## transfer of the cyclo[C(CH2)CHCHCHCH] ligand from Rh(cyclo[C(CH2)CHCHCHCH])(chd)* to the Rh(100) surface, leaving Rh(chd)*, chd: 1,3-cyclohexadiene
harmonic transition-state theory on rev-vdW-DF2 results
remark: this method missed its lab check on barriers
log10 of the site-normalized backward rate constant in s⁻¹ at unit coverages, 300 °C: 9.9

## the reaction Ir(MeCp)(cod)* → Ir(cyclo[CH2CH2CHCHCH2CHCHCH])(MeCp)* + H* on Ir(100), cod: 1,5-cyclooctadiene
harmonic transition-state theory on optB88-vdW//rev-vdW-DF2 results
remark: the same calculation in rev-vdW-DF2 missed its lab check on barriers; an adsorbate's ring lies on the surface, and has nearly left its metal; close to its periodic image, so may depend on the cell's size
log10 of the site-normalized backward rate constant in s⁻¹ at unit coverages, 300 °C: -19.1

## SiH2Cl2* → SiH2Cl* + Cl* on Si-terminated PtSi(011) (b < a < c) with 5.1 F nm⁻² preadsorbed, in-plane cell area 1.58 nm²
harmonic transition-state theory on r2SCAN+rVV10//rev-vdW-DF2 results
remark: the same calculation in rev-vdW-DF2 missed its lab check on clean surfaces' barriers; the surface itself rearranges; the layer rearranges into a higher form than its reference, and a lower one may exist
log10 of the site-normalized backward rate constant in s⁻¹ at unit coverages, 300 °C: 4.4

## loss of one H atom from adsorbed BH3 to the Ru(0001) surface, leaving BH2* and H*, at a fluorine precoverage of 11.8 atoms per nm², in-plane cell area 1.02 nm²
harmonic transition-state theory on r2SCAN+rVV10//rev-vdW-DF2 results
remark: the same calculation in rev-vdW-DF2 missed its lab check on clean surfaces' barriers; the barrier may be too high, as the path starts above the reactants' lowest state
log10 of the site-normalized backward rate constant in s⁻¹ at unit coverages, 300 °C: 9.9

## decomposition of adsorbed W(CO)4 to adsorbed W(CO)3 and adsorbed CO on the W(110) surface
harmonic transition-state theory on r2SCAN+rVV10//rev-vdW-DF2 results
remark: the same calculation in rev-vdW-DF2 missed its lab check on barriers
log10 of the site-normalized backward rate constant in s⁻¹ at unit coverages, 300 °C: 1.9

## the reaction MoO2Br2* + Si* → MoO2Br* + SiBr* on Si-terminated Mo3Si(110) precovered with 17.7 Si per nm², 1.35 nm² cell
harmonic transition-state theory on r2SCAN+rVV10//rev-vdW-DF2 results
remark: the same calculation in rev-vdW-DF2 missed its lab check on clean surfaces' barriers; the surface itself rearranges; the layer rearranges into a higher form than its reference, and a lower one may exist; the search may have missed a lower arrangement of the layer; a lower path, on which other bonds change too, may exist
log10 of the site-normalized backward rate constant in s⁻¹ at unit coverages, 300 °C: 2.2

## step in which adsorbed cyclo[CH(SiI2)CHCHCHCH] gives up I to the mixed Ni/Si-terminated NiSi(010) surface (axes b < a < c), leaving cyclo[CH(SiI)CHCHCHCH]*
harmonic transition-state theory on rev-vdW-DF2 results
remark: this method missed its lab check on barriers
log10 of the site-normalized backward rate constant in s⁻¹ at unit coverages, 300 °C: 9.0

## SiI2N(CH3)2(ads) → N(CH3)2(ads) + SiI2(ads) on Mo/Si-terminated t-MoSi2(110)
harmonic transition-state theory on rev-vdW-DF2 results
remark: this method missed its lab check on barriers; the barrier may be far too high, as the path may not begin at the reactant's lowest pose
log10 of the site-normalized backward rate constant in s⁻¹ at unit coverages, 300 °C: 5.1

## reaction Al(hfac)Cl* → AlCl* + hfac* on Al/Cu-terminated θ-CuAl2(101), hfac: hexafluoroacetylacetonate
harmonic transition-state theory on optB88-vdW//rev-vdW-DF2 results
remark: the same calculation in rev-vdW-DF2 missed its lab check on barriers; the surface itself rearranges; the saddle has no imaginary mode on a rigid slab
log10 of the site-normalized backward rate constant in s⁻¹ at unit coverages, 300 °C: 8.3

## reaction Ti(N(CH3)2)3(Cp)* → Ti(cyclo[CCHCHCHCH])(N(CH3)2)3* + H* on Si/Ti-terminated C54-TiSi2(131) (axes a < b < c)
harmonic transition-state theory on RPBE//rev-vdW-DF2 results
remark: an adsorbate's ring lies on the surface, and has nearly left its metal; the barrier may be too low, as DFT didn't follow the whole path
log10 of the site-normalized backward rate constant in s⁻¹ at unit coverages, 300 °C: 11.0

## surface reaction SiH4_ad → SiH3_ad + H_ad on Si-terminated WSi2(112) (tetragonal phase) in the presence of 18.5 coadsorbed W per nm², in-plane cell area 1.24 nm²
harmonic transition-state theory on RPBE//rev-vdW-DF2 results
remark: an adsorbed state may be short-lived; the surface itself rearranges; the layer rearranges into a higher form than its reference, and a lower one may exist; the layer is metastable; only an estimate, as no saddle converged
log10 of the site-normalized backward rate constant in s⁻¹ at unit coverages, 300 °C: 0.2

## decomposition of SiH2Cl2* to SiH2Cl* + Cl* over Co/Si-terminated CoSi(100) in the presence of coadsorbed CH2CHCH2 (3.4 nm⁻²), in-plane cell area 1.17 nm²
harmonic transition-state theory on optB88-vdW//rev-vdW-DF2 results
remark: the same calculation in rev-vdW-DF2 missed its lab check on clean surfaces' barriers; the layer rearranges into a higher form than its reference, and a lower one may exist; the saddle has no imaginary mode on a rigid slab
log10 of the site-normalized backward rate constant in s⁻¹ at unit coverages, 300 °C: 4.9